When an O vacancy with 2 Al substituting for 2 adjacent Hf near the monoclinic HfO2(001)/amorphous SiO2 interface (m-HfO2 side of interface 1, defect-interface separation 0.7 Å) is calculated with TASK (remark: one site in one model; a metastable level in HSE06; involves a charge at which the stack's own anions bond to each other; the same calculation in HSE06 missed its lab check), the ε(+2/+1) − E_VBM (monoclinic HfO2) is 0.39 eV.